First-principles data

[GGA-PBEsol] α-CaF₂, Bᵢ migration, path: the lowest for long-range travel, charge -1 (remark: a rival form or path lies close; not checked against measurements): migration volume (positive if pressure raises the barrier) = -0.4 Å³
[GGA-PBEsol] cubic Sc₂O₃, vacancy-assisted diffusion of substitutional Ti on Sc sites, path: the lowest for long-range travel, charge -2 (remark: a rival form or path lies close; not checked against measurements): migration volume (positive if pressure raises the barrier) = 5.2 Å³, slope of the migration barrier with tensile biaxial strain in the (001) plane (minimum over orientations) = -251 meV/%, slope of the migration barrier with tensile biaxial strain in the (001) plane (maximum over orientations) = 47 meV/%, slope of the migration barrier with tensile strain under uniaxial stress along [110] (minimum over orientations) = -152 meV/%, slope of the migration barrier with tensile strain under uniaxial stress along [110] (maximum over orientations) = 47 meV/%
[GGA-PBEsol] monoclinic ZrO₂ (space group No. 14), Geᵢ migration, path: the lowest for long-range travel within one plane, charge 0 (remark: a rival form or path lies close; not checked against measurements): migration volume (positive if pressure raises the barrier) = 11.8 Å³, slope of the migration barrier with tensile biaxial strain in the (001) plane = 157 meV/%, slope of the migration barrier with tensile strain under uniaxial stress along [100] = -4 meV/%
[r²SCAN] body-centered cubic Ta, vacancy-assisted diffusion of substitutional Re on Ta sites, path: the lowest for long-range travel (remark: the same calculation in PBEsol missed its lab check): migration volume (positive if pressure raises the barrier) = 1.0 Å³, slope of the migration barrier with tensile biaxial strain in the (110) plane (minimum over orientations) = -13 meV/%, slope of the migration barrier with tensile biaxial strain in the (110) plane (maximum over orientations) = -12 meV/%, slope of the migration barrier with tensile strain under uniaxial stress along [100] = -3 meV/%
[GGA-PBEsol] hcp Co (space group P63/mmc), Ga migration by the vacancy mechanism, path: the lowest for long-range travel, on Co's site, paired with a vacancy of Co (remark: a rival form or path lies close; the same calculation in RPBE missed its lab check): migration volume (positive if pressure raises the barrier) = 1.4 Å³, slope of the migration barrier with tensile biaxial strain in the (001) plane = -54 meV/%, slope of the migration barrier with tensile strain under uniaxial stress along [100] (minimum over orientations) = -45 meV/%, slope of the migration barrier with tensile strain under uniaxial stress along [100] (maximum over orientations) = 36 meV/%